Computed values

Formula  Symmetry  System  Theory  Remark  Result  expt.
orthorhombic Bi$_4$Hg$_2$Ba  Cmmm  -  optB88-vdW  doubtful  density of states within about 0.2 eV of the Fermi level 0.461 states/eV per atom  -
W2Ru7Ir  P3m1  -  PBEsol  -  density of states within about 0.2 eV of the Fermi level 0.833 states/eV per atom  -
tetragonal Ga$_3$Pd$_4$La$_2$Si  P-4m2  -  optB86b-vdW  doubtful  density of states within about 0.2 eV of the Fermi level 0.570 states/eV per atom  -
rhombohedral In$_2$B$_3$AsSb$_4$  R3m  -  r²SCAN  -  density of states within about 0.2 eV of the Fermi level 0.143 states/eV per atom  -
orthorhombic Sn$_2$Te  Cmcm  -  rVV10  -  density of states within about 0.2 eV of the Fermi level 0.176 states/eV per atom  -
HfZrVTe6  R3  -  rVV10  -  density of states within about 0.2 eV of the Fermi level 0.539 states/eV per atom; spin polarisation near the Fermi level 65.16 %; largest spin moment on one atom 1.725 μB  -
Fe6PtPd  Fm-3m  -  v2-sregTM  -  density of states within about 0.2 eV of the Fermi level 1.016 states/eV per atom; spin polarisation near the Fermi level -72.29 %; largest spin moment on one atom 2.693 μB  -
La2PdCuGe2  P-6m2  -  r²SCAN  doubtful: the average over energy may be far from the value at the Fermi level itself, and can even change the other way  density of states within about 0.2 eV of the Fermi level 0.501 states/eV per atom  -
monoclinic NbTaN$_2$  Cm  at 12 GPa  r²SCAN  -  density of states within about 0.2 eV of the Fermi level 0.236 states/eV per atom  -
tetragonal PtCdBa  P4/nmm  +2.4% biaxial strain in the (001) plane  OFR2  -  density of states within about 0.2 eV of the Fermi level 0.271 states/eV per atom  -
orthorhombic Cd$_4$CuIrBa$_2$  Amm2  -  PBEsol  -  density of states within about 0.2 eV of the Fermi level 0.513 states/eV per atom  -
Sn2N2Se  P63/mmc  -  r²SCAN  -  density of states within about 0.2 eV of the Fermi level 0.110 states/eV per atom  -
hexagonal iron monogermanide  -  -3% uniaxial strain along [0001]  r²SCAN  -  density of states within about 0.2 eV of the Fermi level 0.547 states/eV per atom; spin polarisation near the Fermi level -2.73 %; largest spin moment on one atom 2.292 μB; energy relative to the unstrained cell 10.04 meV/atom; uniaxial stress, positive in tension -6.822 GPa  unstrained FeGe (hexagonal, P6/mmm): ordered moment 1.67 μB (for Fe, 4.2 K)
LaNiCuSi2  P4/nmm  -  PBEsol  -  density of states within about 0.2 eV of the Fermi level 0.392 states/eV per atom  -
monoclinic Sn$_6$AgNi$_2$  C2/m  +1.5% biaxial strain in the (001) plane  vdW-DF-cx  -  density of states within about 0.2 eV of the Fermi level 0.476 states/eV per atom  -
tetragonal AgLaSbF  P4/nmm  -3% uniaxial strain along [001]  PBEsol  -  density of states within about 0.2 eV of the Fermi level 0.035 states/eV per atom; energy relative to the unstrained cell 2.573 meV/atom; uniaxial stress, positive in tension -1.211 GPa  -
monoclinic PdMoTe$_4$  Cm  -  HSE06  -  density of states within about 0.2 eV of the Fermi level 0.335 states/eV per atom  -
orthorhombic Pt$_3$Ti$_2$  Cmcm  +2.4% uniaxial strain along [001]  TASK  -  density of states within about 0.2 eV of the Fermi level 0.540 states/eV per atom  -
trigonal Ga$_2$AgAu$_2$La  P-3m1  -  LDA  -  density of states within about 0.2 eV of the Fermi level 0.518 states/eV per atom  -
monoclinic Sn$_5$GePb$_4$  Cm  -  r²SCAN  -  density of states within about 0.2 eV of the Fermi level 0.145 states/eV per atom  -
tetragonal CoMn$_4$Ta$_5$  P4/mmm  -  OFR2  -  density of states within about 0.2 eV of the Fermi level 0.315 states/eV per atom; spin polarisation near the Fermi level 30.54 %; largest spin moment on one atom 1.397 μB  -
tetragonal Al$_2$Ga$_2$Yb  I4/mmm  -  r²SCAN  doubtful: two programs disagree under PBEsol  density of states within about 0.2 eV of the Fermi level 0.267 states/eV per atom  -
V2Se3  C2/m  +1.6% uniaxial strain along [010], other dimensions held  r2SCAN+D3(BJ)  doubtful: the average over energy may be far from the value at the Fermi level itself, and can even change the other way  density of states within about 0.2 eV of the Fermi level 0.397 states/eV per atom  -
rhombohedral elemental rhodium  R-3m  -  WC  -  density of states within about 0.2 eV of the Fermi level 1.546 states/eV per atom; mean Fermi velocity 3.974 10⁵ m/s  -